DFT results

Calculations on the Si_{Hf}–Y_{Hf} pair in o-hafnium dioxide (space group Pca2_1, #29) (charge 0, spin 1/2, about C1 symmetry, nucleus: Hf with 7 O at 1.99 to 2.24 Å, 1.99 Å from the atom with the most spin) with PBEsol on HSE06 geometries (remark: a lower, rearranged state exists; the electron may be partly the host's own; the isotropic part lacks core polarization) yield an isotropic component of the ¹⁷⁷Hf hyperfine tensor of -18.5 MHz and a ¹⁷⁷Hf anisotropic hyperfine parameter b (A∥ = a + 2b) of -0.42 MHz.